DFT results

At the PET-OMAD-S (machine-learned potential) level, Al1 Ga1 In1 P3 in Cm, no. 8 shows a mixing enthalpy with respect to Imm2 Ga2AlP3 and Imm2 In2AlP3 of 5.249 meV atom⁻¹.